Calculated properties

| compound | space group | case | method | remark | density of states N(E) averaged over approximately EF ± 0.2 eV [states/eV per atom] |
|---|---|---|---|---|---|
| rhombohedral SbGaSe2Te | No. 160 | external pressure of 2 GPa | DFT (LDA) | doubtful: the average over energy may be far from the value at the Fermi level itself, and can even change the other way | 0.286 |